1. amorphous SiO2 with 4.1 OH per 100 Å² of surface, reaction C4H11O2Si* + H* → C4H10 + H2O2Si* at a full inhibitor layer of butyltrihydroxysilane (bound by Si(nBu)(OH)3 + H* → SiC4H11O2* + H2O; 2.8 per nm²), 1.45 nm² periodic slab model: r2SCAN+rVV10 (remark: one patch of a glass that a learned potential made; the slab has a lower form) Bader charge of the reacting O atom at the transition state -1.57 e, Bader charge of the reacting H atom at the transition state 0.43 e, Bader charge of the reacting Si atom at the transition state 3.28 e, Bader charge of the reacting C atom at the transition state -0.68 e
2. amorphous Al2O3 with 7.2 OH per 100 Å² of surface, reaction C3H9Si* + H2 → C3H10Si + H* at a full inhibitor layer of (diethylamino)trimethylsilane (bound by SiMe3(NEt2) + H* → SiC3H9* + C4H11N; 2.7 per nm²), 1.11 nm² periodic slab model: r2SCAN+rVV10 (remark: one patch of a glass that a learned potential made; the slab has a lower form) Bader charge of the reacting O atom at the transition state -1.56 e, Bader charge of the reacting Si atom at the transition state 2.99 e
3. amorphous HfO2 with 6.7 OH per nm², reaction O-H* + Hf(NMe2)4 → O-Hf(NMe2)3* + HNMe2 (Hf(NMe2)4 = tetrakis(dimethylamido)hafnium) at a full inhibitor layer of hexanethiol (bound by HexSH + OH* → C6H13S* + H2O; 4.2 per nm²), less one molecule per cell,, 1.19 nm² cell: r2SCAN+rVV10 (remark: an unconfirmed saddle; one patch of a glass that a learned potential made) Bader charge of the reacting O atom at the transition state -1.27 e, Bader charge of the reacting H atom at the transition state 0.58 e, Bader charge of the reacting Hf atom at the transition state 2.42 e, Bader charge of the reacting N atom at the transition state -1.24 e